Calculated properties

[BEEF-vdW on rev-vdW-DF2 geometries] clean W(110) single-crystal surface, ordered monolayer of the carboxylic acid C13H10O2 (R-COOH → RCOO* + ½ H2, R = biphenyl-4-yl), grafting density 3.54 molecules/nm², 1 per simulation cell (remark: this kind of calculation missed its lab check; such changes were mostly too negative; a carboxylate has bent over, and binds through its carbon too): ΔΦ = -0.82 eV